DFT results

DFT-r2SCAN gives MgSc2HfSe6 [#146] a shear modulus of 34 GPa and a Young's modulus of 87 GPa. r²SCAN+rVV10 predicts that a (001)-oriented Ta3Te2 surface [#139] has a work function of 3.77 eV.